Computed values

Q: What does PBEsol give for CsRb2KS2 [P-4m2]?
A: The static ε_r is 6.6.

Task: estimate the TASK result for calcium tungsten sulfide (Ca₂WS₅) [C2].
Answer: harmonic mean of the directional hole effective masses 1.344 m₀